Simulation summary

When Fr2KYI6 [Fm-3m] is calculated with MS1, the volume per atom is 53.0 Å^3/atom. We ran HSE on Rb2NaInI4 [P2/m] and found that its computed minimum vertical band gap is 3.591 eV.